## Nb4GaS8 (F-43m)
r²SCAN results
average Ga Bader charge: 1.33 e
average Nb Bader charge: 1.65 e
average S Bader charge: -0.99 e

## ScMgRbBr6 (P-31c)
r2SCAN+rVV10 results
average Rb Bader charge: 0.87 e
average Mg Bader charge: 1.72 e
average Sc Bader charge: 1.94 e
average Br Bader charge: -0.75 e

## BiSb3Te6 (R3m)
r2SCAN+rVV10 results
average Bi Bader charge: 0.75 e
average Sb Bader charge: 0.61 e
average Te Bader charge: -0.43 e

## CuY8Se7 (Fm-3m)
r²SCAN results
average Y Bader charge: 1.70 e
average Cu Bader charge: -2.35 e
average Se Bader charge: -1.60 e